Simulation summary

Within PET-OMat-S (machine-learned potential), lead substituting for gallium (Pb_Ga) in In3GaNAs3 (P1) (1/4 substitution) is found to have a substitutional energy of 1.14 eV.
Within LDA (VWN), Nb2Te (P4/nmm) is found to have a density of electronic states g(E) within roughly 0.2 eV on either side of the Fermi level of 0.766 states/eV per atom.
Phosphorus substituting for tellurium (P_Te) in MgHgSeTe (Pmm2) (1/8 substitution) was studied in GGA-PBEsol, where its theoretical maximum gap around the Fermi energy equals 0.463 eV and its theoretical electronic gap between occupied and empty levels equals 0.000 eV.
delafossite YCuO2 (R-3m) was studied in LDA, where its theoretical E_g^dir equals 2.692 eV.
Within r2SCAN+rVV10, MnSbTe (P3m1) (remark: without LO-TO splitting) is found to have a highest Γ-point phonon frequency of 223 cm⁻¹.
YRh2B2C(100) surface (I4/mmm) (3.7 Å thick film) was studied in LDA (remark: doubtful: it includes the strain energy of another functional's geometry), where its specific surface energy equals 2.22 J m⁻².
Within GGA-PBEsol, a neutral native germanium interstitial (Ge_i) in LaCoGe (P4/nmm) (24-atom host supercell, chemical potentials taken from the elemental phases) is found to have a defect formation enthalpy ΔH_f of 1.83 eV.
Within r²SCAN, MnCu2Zn6(100) surface (C2/m) (10.5 Å thick film) (remark: not the ground state) is found to have a specific surface energy of 1.23 J m⁻².